{"formula": "Pd7PtB4", "sg": "Cm", "xc": "DFT-PBEsol", "formation energy [eV/atom]": -0.30}
{"formula": "Zr2FeZn", "sg": "P4/mmm", "xc": "DFT-r2SCAN", "formation energy [eV/atom]": -0.19}
{"formula": "HfRhPt", "sg": "P6_3/mmc", "xc": "DFT-HSE06", "formation energy [eV/atom]": -1.13}
{"formula": "Ti4Pd", "sg": "I4/mmm", "xc": "DFT-HSE06", "remark": "doubtful: it includes the strain energy of another functional's geometry", "formation energy [eV/atom]": -0.24}
{"formula": "AgZn2Ga", "sg": "R3m", "xc": "r2SCAN+rVV10", "remark": "doubtful: it includes the strain energy of another functional's geometry", "formation energy [eV/atom]": 0.03}
{"formula": "Ga2Al4P3As3", "sg": "Pmm2", "xc": "DFT-PBEsol", "formation energy [eV/atom]": -0.45}
{"formula": "stannite Ag2ZnGeS4", "xc": "vdW-DF-cx", "formation energy [eV/atom]": -0.42, "measured": "Ag2ZnGeS4 (phase not stated): formation enthalpy = -448.9 kJ/mol, or -0.5816 eV/atom (298.15 K, from equilibrium with GeS, Ge and ZnS, extrapolated from about 500 K, EMF of galvanic cells)"}
{"formula": "CuAuCdGeTe4", "sg": "I-4", "xc": "r2SCAN+rVV10", "formation energy [eV/atom]": -0.15}
{"formula": "HSbS2", "sg": "C2/m", "xc": "PBEsol+D3(BJ)", "formation energy [eV/atom]": -0.34}
{"formula": "Ir6Cd3AlGa2", "sg": "Cmmm", "xc": "MS-B86bl", "remark": "doubtful: it includes the strain energy of another functional's geometry", "formation energy [eV/atom]": -0.17}
{"formula": "HfRhCuSi2", "sg": "I-4m2", "xc": "DFT-PBEsol", "formation energy [eV/atom]": -0.72}
{"formula": "Cd2HgIn3Sb3S3", "sg": "Cm", "xc": "DFT-PBEsol", "formation energy [eV/atom]": -0.24}
{"formula": "LuYO4", "sg": "Cm", "xc": "DFT-PBEsol", "formation energy [eV/atom]": -3.03}
{"formula": "MgYIr4", "sg": "F-43m", "xc": "r2SCAN+SOC", "formation energy [eV/atom]": -0.62}
{"formula": "Cs2Rb2AuBr3", "sg": "Cmmm", "xc": "PET-MAD-S 1.6+D3(BJ) (machine-learned potential)", "formation energy [eV/atom]": -1.67}
{"formula": "Pd3FeCu2", "sg": "P4/mmm", "xc": "DFT-r2SCAN", "formation energy [eV/atom]": -0.16}
{"formula": "MgPb2ZnSe4", "sg": "P-42m", "xc": "DFT-HSE06", "formation energy [eV/atom]": -0.69}
{"formula": "MoPtAl2", "sg": "P4/mmm", "xc": "DFT-PBEsol", "formation energy [eV/atom]": -0.57}
{"formula": "PbCd2Te3", "sg": "Cc", "xc": "PET-OMat-S (machine-learned potential)", "remark": "doubtful: it relaxed to a cell whose proportions differ from the given one's by over 8%", "formation energy [eV/atom]": -0.37}
{"formula": "V2Ni", "sg": "Fmmm", "xc": "DFT-HSE06", "formation energy [eV/atom]": -0.11}
{"formula": "LuScTa2O8", "sg": "I-4m2", "xc": "DFT-r2SCAN", "formation energy [eV/atom]": -3.31}
{"formula": "ordered In0.25Ga0.75Sb", "sg": "Pmm2", "xc": "DFT-r2SCAN", "formation energy [eV/atom]": -0.22}
{"formula": "Cu3Sn4", "sg": "C2/m", "xc": "DFT-PBEsol", "formation energy [eV/atom]": -0.03}
{"formula": "Ti2C", "sg": "Cmcm", "xc": "DFT-HSE06", "remark": "doubtful: it includes the strain energy of another functional's geometry", "formation energy [eV/atom]": -0.73}